First-principles data

formula	system	functional	remark	work function of the uncoated surface [eV]
(111) face of bare copper	ordered monolayer of the thiol C11H24OS (R-SH → RS* + ½ H2, R = 11-hydroxyundecyl), 5.21 × 10¹⁴ molecules/cm², 2 per cell	BEEF-vdW on rev-vdW-DF2 geometries	not checked against measurements	4.99